DFT results

Q: What does HSE06 on r²SCAN geometries give for an O atom (bonded to 1 In and 2 Ga at 1.86 to 2.11 Å) in amorphous In-Ga oxide (In:Ga = 1:2) (defect-free, quenched sample 6) (remark: such values missed their lab check; a learned potential made the glass)?
A: The quadrupole coupling C_Q of ¹⁷O is 5.55 MHz.

Task: estimate the r²SCAN result for an O atom (bonded to 4 Zn; 2.82 Å from the defect) at an O vacancy holding one H (charge -1; as H on metal; the missing O was bonded to 1 In and 3 Zn; nearest metals Zn at 1.6 Å, Zn at 1.9 Å, In at 2.1 Å, Zn at 2.5 Å and Zn at 3.1 Å) in indium zinc oxide (amorphous, 1 In per 5 Zn) (remark: such values missed their lab check; a learned potential made the glass; it may ionize in a larger cell; metals trap two of the electrons, and in HSE06 such forms are almost never as stable as charge +1).
Answer: quadrupole coupling C_Q of ¹⁷O 1.82 MHz and field-gradient asymmetry η 0.50

Q: What does HSE06 on r²SCAN geometries give for an O atom (bonded to 2 In and 1 Ga; 2.79 Å from the defect) at an O vacancy (charge 0; the missing O was bonded to 4 In; nearest metals In at 1.7 Å, In at 1.9 Å, In at 2.3 Å, In at 2.4 Å and Ga at 3.5 Å) in amorphous In-Ga oxide (In:Ga = 2:1) (remark: such values missed their lab check; a learned potential made the glass; it may ionize in a larger cell)?
A: The quadrupole coupling C_Q of ¹⁷O is 3.64 MHz.

Task: estimate the r²SCAN result for an O atom (bonded to 2 Ga at 1.79 Å) in amorphous Ga-Zn oxide (Ga:Zn = 2:1) (defect-free, quenched sample 7) (remark: such values missed their lab check; a learned potential made the glass).
Answer: quadrupole coupling C_Q of ¹⁷O -5.15 MHz and field-gradient asymmetry η 0.65

Q: What does HSE06 on r²SCAN geometries give for an O atom (bonded to 3 Ga at 1.88 to 1.97 Å) in indium gallium oxide (amorphous, 1 In per 5 Ga) (no defects, quench #4) (remark: such values missed their lab check; a learned potential made the glass)?
A: The quadrupole coupling C_Q of ¹⁷O is 5.07 MHz.

Q: What does LAK on r²SCAN geometries give for an O atom (bonded to 3 Ga; 2.90 Å from the defect) at interstitial H (charge +1; as a hydroxyl; nearest metals Ga at 2.4 Å, Ga at 2.4 Å, Ga at 2.8 Å, Ga at 3.0 Å and Ga at 3.3 Å) in amorphous Ga2O3 (remark: such values missed their lab check; a learned potential made the glass)?
A: The quadrupole coupling C_Q of ¹⁷O is 4.73 MHz.

Task: estimate the r²SCAN result for an O atom (bonded to 3 In and 1 Ga; 3.82 Å from the defect) at an O vacancy holding one H (charge +1; as H on metal; the missing O was bonded to 3 In; nearest metals In at 2.0 Å, In at 2.5 Å, In at 3.2 Å, In at 3.3 Å and Ga at 3.5 Å) in a-In–Ga–Zn–O with cation ratio In:Ga:Zn = 3:2:1 (remark: such values missed their lab check; a learned potential made the glass).
Answer: quadrupole coupling C_Q of ¹⁷O 3.10 MHz and field-gradient asymmetry η 0.55

Task: estimate the r²SCAN result for an O atom (bonded to 1 In and 2 Ga at 1.84 to 2.19 Å) in a-In–Ga–Zn–O with cation ratio In:Ga:Zn = 1:4:1 (no defects, quench #8) (remark: such values missed their lab check; a learned potential made the glass).
Answer: quadrupole coupling C_Q of ¹⁷O 5.21 MHz and field-gradient asymmetry η 0.58

Task: estimate the LAK on r²SCAN geometries result for an O atom (bonded to 1 Ga and 3 Zn; 3.38 Å from the defect) at an O vacancy (charge 0; the missing O was bonded to 1 Ga and 3 Zn; nearest metals Zn at 1.6 Å, Zn at 1.7 Å, Ga at 1.8 Å, Zn at 2.3 Å and Zn at 3.5 Å) in gallium zinc oxide (amorphous, 1 Ga per 2 Zn) (remark: such values missed their lab check; a learned potential made the glass).
Answer: quadrupole coupling C_Q of ¹⁷O -3.46 MHz

Task: estimate the HSE06 on r²SCAN geometries result for an O atom (bonded to 1 In and 2 Ga; 2.98 Å from the defect) at an O vacancy with one H 3.7 Å away (charge -1; as H on metal; the missing O was bonded to 1 In, 1 Ga and 2 Zn; the metals nearest to the vacant site are Ga at 1.2 Å, Ga at 1.7 Å, Ga at 2.8 Å, Zn at 3.0 Å and In at 3.3 Å) in amorphous InGaZnO4 (cooled at 3 K/ps) (remark: such values missed their lab check; a learned potential made the glass; it may ionize in a larger cell; metals trap two of the electrons, and in HSE06 such forms are almost never as stable as charge +1).
Answer: quadrupole coupling C_Q of ¹⁷O 4.19 MHz

Task: estimate the r²SCAN result for an O atom (bonded to 1 In and 2 Ga at 1.80 to 2.19 Å) in a-In–Ga–Zn–O with cation ratio In:Ga:Zn = 2:3:1 (no defects, quench #4) (remark: such values missed their lab check; a learned potential made the glass).
Answer: quadrupole coupling C_Q of ¹⁷O 5.59 MHz and field-gradient asymmetry η 0.32

Q: What does HSE06 on r²SCAN geometries give for an O atom (bonded to 1 In and 3 Zn; 3.03 Å from the defect) at interstitial H (charge +1; as a hydroxyl; nearest metals Zn at 2.3 Å, Zn at 2.4 Å, In at 2.7 Å, Zn at 2.9 Å and Zn at 3.2 Å) in indium zinc oxide (amorphous, 1 In per 3 Zn) (remark: such values missed their lab check; a learned potential made the glass; includes a lasting rearrangement of the glass; the sign means little, as η is near 1)?
A: The quadrupole coupling C_Q of ¹⁷O is -2.53 MHz.

Q: What does HSE06 on r²SCAN geometries give for an O atom (bonded to 3 Ga at 1.84 to 1.88 Å) in gallium zinc oxide (amorphous, 5 Ga per 1 Zn) (no defects, quench #7) (remark: such values missed their lab check; a learned potential made the glass)?
A: The quadrupole coupling C_Q of ¹⁷O is 5.67 MHz.

Task: estimate the HSE06 on r²SCAN geometries result for an O atom (bonded to 1 In and 2 Zn; 3.46 Å from the defect) at an O vacancy holding two H (charge +2; as one H on metal and a hydroxyl; the missing O was bonded to 1 In, 1 Ga and 2 Zn; nearest metals Zn at 2.0 Å, Zn at 2.0 Å, In at 2.2 Å, Ga at 2.4 Å and Zn at 3.4 Å) in a-In–Ga–Zn–O with cation ratio In:Ga:Zn = 1:1:2 (remark: such values missed their lab check; a learned potential made the glass).
Answer: quadrupole coupling C_Q of ¹⁷O 5.14 MHz

Q: What does HSE06 on r²SCAN geometries give for an O atom (bonded to 1 In and 3 Zn; 3.22 Å from the defect) at interstitial H (charge -1; as H on metal; nearest metals Zn at 1.7 Å, Zn at 1.7 Å, Zn at 2.6 Å, Zn at 2.7 Å and Zn at 3.0 Å) in a-In–Ga–Zn–O with cation ratio In:Ga:Zn = 2:1:3 (remark: such values missed their lab check; a learned potential made the glass; usually not the lowest form at this charge; includes a lasting rearrangement of the glass)?
A: The quadrupole coupling C_Q of ¹⁷O is -1.45 MHz.

Q: What does r²SCAN give for an O atom (bonded to 1 Ga and 2 Zn; 3.90 Å from the defect) at interstitial H (charge +1; as a hydroxyl; nearest metals Ga at 2.4 Å, Ga at 2.5 Å, Ga at 2.6 Å, Zn at 2.9 Å and Zn at 3.1 Å) in gallium zinc oxide (amorphous, 1 Ga per 1 Zn) (remark: such values missed their lab check; a learned potential made the glass; includes a lasting rearrangement of the glass; the sign means little, as η is near 1)?
A: The quadrupole coupling C_Q of ¹⁷O is 3.87 MHz and the field-gradient asymmetry η is 0.95.